Simulation summary

GdInO3 (space group Pnma) / HSE06 / calculated max. energy gap near E_F 4.217 eV / calculated energy of the lowest unoccupied state relative to the highest occupied state 4.217 eV / highest spin magnetic moment among all atomic sites 6.926 μ_B
TiSn3NbS10 (space group P3m1), neutral S-on-Sn antisite (site 1 of 3), 45-atom cell / rVV10 / density of states within about 0.4 eV of the Fermi energy 0.266 states/eV per atom